DFT results

compound & symmetry & system & functional & result \\
\hline
Ir3Sc2Zn & P-3m1, no. 164 & (10-10) surface plane, d_slab = 11.5 Å & r2SCAN & average nearest-neighbor distance 2.622 Å; film thickness measured between the outermost atomic centers 10.32 Å; shortest interatomic distance d_min 2.468 Å \\
IrCo & P-3m1 & (10-11) surface, 8.8 Å film & PBEsol & average nearest-neighbor distance 2.424 Å; film thickness measured between the outermost atomic centers 7.913 Å; shortest interatomic distance d_min 2.269 Å \\
Cl6Cs2Pb & P-3m1, no. 164 & (10-10) surface plane, d_slab = 12.6 Å & HSE06 & average nearest-neighbor distance 2.764 Å; film thickness measured between the outermost atomic centers 10.55 Å; shortest interatomic distance d_min 2.503 Å \\
Ba2SrZn & P4mm, no. 99 & (110) surface plane, d_slab = 11.4 Å & r2SCAN & average nearest-neighbor distance 3.536 Å; film thickness measured between the outermost atomic centers 9.325 Å; shortest interatomic distance d_min 3.242 Å \\
AlCuZn2 & Pmmn, no. 59 & (100) surface plane, d_slab = 4.3 Å & r2SCAN & average nearest-neighbor distance 2.612 Å; film thickness measured between the outermost atomic centers 2.283 Å; shortest interatomic distance d_min 2.589 Å \\
MoNbS2Se2 & Cm, no. 8 & two-dimensional (2D) nanosheet, 1 monolayer & r2SCAN+D3(BJ) & average nearest-neighbor distance 2.462 Å; vertical distance between the top and bottom atoms 3.220 Å; a-axis length 3.335 Å; cell parameter along the b axis 5.779 Å \\
Ag2AsSbSr & P4/nmm, no. 129 & (100) surface plane, d_slab = 4.6 Å & r2SCAN & average nearest-neighbor distance 2.787 Å; film thickness measured between the outermost atomic centers 2.977 Å; shortest interatomic distance d_min 2.609 Å \\
RbLiPdF6 & P312 & (11-20) surface, 5.2 Å film & HSE06 & average nearest-neighbor distance 1.916 Å; film thickness measured between the outermost atomic centers 4.665 Å; shortest interatomic distance d_min 1.697 Å \\